Simulation summary

Formula & Symmetry & Case & Functional & Result \\
\hline
Rb$_{2}$LiEuBr$_{6}$ & Fm$\bar{3}$m & 151Eu Mössbauer spectrum & r²SCAN+rVV10 & Eu isomer shift relative to EuF$_{3}$ -1.0 mm/s \\
Cu$_{2}$CdO$_{4}$ & I4$_{1}$/a & - & DFT (r2SCAN) & electric field gradient (EFG) V$_{zz}$ at oxygen nuclei -11.0 ×10²¹ V/m²; electric field gradient asymmetry η at the oxygen nucleus 0.57; magnitude of C$_{Q}$(O) 6.81 MHz; position of the highest-frequency peak in the oxygen NQR spectrum 1.94 MHz \\